Computed values

PBEsol on HSE06 geometries gives the (Ga_In + N_O) complex in bixbyite diindium trioxide (charge 0, spin 1/2, on the In site with 6 O at a mean 2.19 Å, about C1 symmetry, nucleus: In with 5 O at 2.15 to 2.23 Å and 1 N at 2.18 Å, 2.18 Å from the atom with the most spin) (remark: the isotropic part lacks core polarization) a ¹¹⁵In isotropic hyperfine constant of -184 MHz and a ¹¹⁵In dipolar hyperfine coupling T (A∥ = A_iso + 2T) of -1.38 MHz. PBEsol on HSE06 geometries gives the (O_P + V_In) complex in zinc blende indium monophosphide (charge -1, spin 1/2, about Cs symmetry, nucleus: In with 4 P at 2.53 to 2.60 Å, 6.36 Å from the atom with the most spin, mean of 2 alike) (remark: the isotropic part lacks core polarization) a ¹¹⁵In isotropic hyperfine constant of 36.3 MHz and a ¹¹⁵In dipolar hyperfine coupling T (A∥ = A_iso + 2T) of 5.83 MHz.